Computed values

We ran optB88-vdW on a sheet of Bi2SSeTe [R3m] (1 layer) (remark: doubtful) and found that its VBM depth below vacuum is 5.60 eV.
When the (010) surface of Al2B3P5 [Cm] (5.1 Å film) is calculated with DFT (LDA) (remark: doubtful: it includes the strain energy of another functional's geometry), the surface energy γ is 1.31 J/m2.
When the (11-20) surface of SrGaSiH [P3m1] (8.4 Å film) is calculated with DFT-r2SCAN, the conduction band minimum below the vacuum level is 3.30 eV.
We ran DFT-PBE on the (010) surface of ordered PtGe0.5Si0.5 [P21/m] (7.3 Å thick film) and found that its E_vac − E_F is 4.73 eV.
We ran DFT-PBEsol on a neutral Mo vacancy in TiMoC [P3m1] (27 atoms/cell) and found that its DOS within ~0.4 eV of E_F is 0.626 states/eV per atom.
We ran DFT-PBEsol on CoPt3Ni2 [P4/mmm] and found that its aggregate shear-wave velocity V_S is 2.611 km s⁻¹ and its θ_D from elastic constants is 370.9 K.
We ran DFT-PBEsol on the (0001) surface of ilmenite NiTiO3 [R-3] (9.0 Å film) and found that its conduction band minimum below the vacuum level is 6.49 eV.
We ran DFT-PBE on TiTaSi4 [P21/m] and found that its V/N is 14.8 Å3/atom.
We ran PBE+D3(BJ) on SiS2 [P21/c] and found that its lattice parameter a is 6.162 Å, its lattice parameter b is 7.710 Å and its unit-cell parameter c is 5.825 Å.
When bcc Fe [Im-3m] is calculated with DFT-PBEsol, the net magnetic moment μ is 2.16 Bohr magnetons per atom. Measurements on Fe (Im-3m) find a saturation moment per atom of 2.2 μB (bulk).
We ran DFT-PBE on a two-dimensional crystal of Si3H and found that its calculated E_gap is 1.12 eV.
When the (11-20) surface of PbSi5 [P3m1] (4.0 Å thick film) is calculated with DFT-PBEsol, the DOS within ~0.2 eV of E_F is 0.542 states/eV per atom.
When the (100) surface of NaBiSSe [Pmn21] (8.4 Å thick film) is calculated with PBE0@PBE, the VBM depth below vacuum is 5.43 eV.
When the (010) surface of HfVSi4 [Amm2] (8.9 Å film) is calculated with DFT-PBE, the E_vac − E_F is 4.45 eV.
When the (110) surface of WMoGe2Si2 [P4mm] (9.3 Å thick film) is calculated with DFT-PBEsol (remark: doubtful), the DOS within ~0.2 eV of E_F is 0.562 states/eV per atom.
When the (101) surface of titanium diantimonide [I4/mcm] (8.7 Å thick film) is calculated with DFT-r2SCAN, the E_vac − E_F is 4.14 eV.
When a neutral As vacancy in In4PAsSb2 [R3m] (32-atom cell, from the pure elements) is calculated with DFT-PBEsol, the formation enthalpy is 1.90 eV.
When the (010) surface of TaNbAs2 [Imm2] (6.9 Å film) is calculated with DFT-PBEsol, the calculated E_gap is 0.00 eV.
When tetragonal rutile tin dioxide (biaxially strained by +3% in the (001) plane) is calculated with DFT (LDA) (remark: doubtful), the calculated largest eigenvalue gap in the neighborhood of the Fermi level is 0.992 eV and the calculated energy gap between occupied and unoccupied states is 0.992 eV. When SnO2 (P42/mnm) is measured, the band gap is 3.6 eV (n-type).
We ran PBE+D3(BJ) on In4AlGa3S2Se6 [P3m1] and found that its theoretical density is 4.921 g/cm3, its average nearest-neighbor distance is 2.536 Å, its lattice parameter a is 3.839 Å, its unit-cell parameter c is 32.60 Å, its average nearest-neighbor distance around Ga (CN = 4) is 2.509 Å and its average nearest-neighbor distance around Al (CN = 4) is 2.462 Å.
We ran DFT-r2SCAN on the (111) surface of yttrium hexaboride [Pm-3m] (9.3 Å thick film) and found that its E_vac − E_F is 4.26 eV. When YB6 (Pm-3m) is measured, the work function is 2.2 eV.
We ran DFT-r2SCAN on yttrium niobate [Cmmm] and found that its calculated E_gap is 2.65 eV. In the lab, YNbO4 (C2/c) shows an optical gap of 4.4 eV (luminescence excitation spectrum).
We ran DFT-r2SCAN on the (100) surface of ordered PdTe0.5Se1.5 [P21] (12.1 Å thick film) and found that its VBM depth below vacuum is 4.98 eV.
We ran PBE+D3(BJ) on a two-dimensional crystal of α-tin monoxide [P4/nmm] (1-layer slab) and found that its conduction band minimum below the vacuum level is 2.37 eV. Experiment gives SnO (P4/nmm) an electron affinity of 3.8 eV (printed film about 4 nm thick, UPS).
When the (11-20) surface of Cd2AsCl [R3m] (8.8 Å thick film) is calculated with DFT-HSE06, the conduction band minimum below the vacuum level is 4.00 eV.
When the (110) surface of zinc-blende AlP [F-43m] (9.7 Å film) is calculated with HSE06@PBE, the calculated E_g^dir is 2.052 eV. Experiment gives bulk AlP (zincblende, F-43m) a smallest direct gap of 3.62 eV (298 K).
When Se-site As (site 2 of 4) in NbW3Se8 [P-6m2] (substituted fraction x = 1/24) is calculated with DFT-r2SCAN, the DOS within ~0.4 eV of E_F is 0.329 states/eV per atom.
We ran MS2 on the (010) surface of TiPdSi2 [Pmc21] (9.5 Å thick film) and found that its E_vac − E_F is 4.73 eV.
We ran DFT-PBEsol on the (100) surface of alpha-cristobalite SiO2 [P41212] (7.5 Å film) and found that its surface energy γ is 0.50 J/m2. Experiment gives SiO2 (phase not stated) a mean surface energy of 0.287 J/m².
We ran DFT-PBE on the (11-20) surface of InGaTe2 [R-3m] (8.5 Å film) and found that its DOS within ~0.2 eV of E_F is 0.377 states/eV per atom.
We ran DFT-PBEsol on the (110) surface of ordered In0.5Al0.5N [I-42d] (5.0 Å thick film) and found that its calculated E_gap is 0.71 eV. In the lab, In0.5Al0.5N (alloy, wurtzite, P63mc) shows an optical gap of 2.56 eV (film, sputtered on sapphire, degenerate n-type 10^20-10^21 cm-3, Burstein-Moss shifted).
When Be3HgS2Se2 [R3m] is calculated with PET-OMAD-S (machine-learned potential), the V/N is 17.8 Å3/atom.